Crystal  Symmetry  Functional  Mean atomic volume [Å3/atom]
HfWSi  P-62m, No. 189  PET-OMat-S (machine-learned potential)  17